1. altaite (lead telluride), (100) surface, terminated by PbTe over PbTe, from the bulk band edges: HSE conduction band minimum below the vacuum level 3.75 eV [observed: PbTe (cubic, Fm-3m): electron affinity = 4.6 eV (298 K)]